Crystal; Symmetry; Method; G-modulus [GPa]; Young's modulus [GPa]; Poisson's coefficient ν; ρ_calc [g/cm^3]; Incompressibility K [GPa]; Ranganathan–Ostoja-Starzewski anisotropy index
NbS4I; C2/c; r²SCAN+rVV10; 8.9; 23.6; 0.32; 3.73; 16.2; 29
Ti6MoPd; I4/mmm; r²SCAN; 48.9; 131; 0.34; 6.19; 131; 0.46
La3Ga8; Immm; r²SCAN; 49.3; 121; 0.23; 6.65; 72.2; 0.24
ScPtSi2; Cmcm; r²SCAN; 55.6; 148; 0.33; 7.42; 140; 0.69
La2Pd3InGa4; P-4m2; r²SCAN; 30.4; 82.6; 0.36; 8.05; 97.7; 0.98
Zr3PbO; Cmcm; r²SCAN; 42.9; 117; 0.36; 8.84; 135; 1.2
Sc4CNSe2; P2/m; r²SCAN; 90.6; 220; 0.21; 4.77; 129; 0.03
La2NiRhB2N2; P-4m2; r²SCAN; 75.1; 196; 0.31; 7.54; 168; 0.29